Simulation summary

DFT (r2SCAN) gives NbSi2C3 [Imm2] a V/N of 11.6 Å³/atom.
hybrid DFT (HSE06) predicts that ordered Si0.125Ge0.875N2 [R-3] has a V/N of 8.3 Å³/atom.
hybrid DFT (HSE06) gives YSnSi [Fdd2] a V/N of 24.0 Å³/atom.
BEEF-vdW gives TlO3Cl [R3m] (remark: doubtful: it relaxed to a cell whose proportions differ from the given one's by over 8%) a V/N of 20.1 Å³/atom.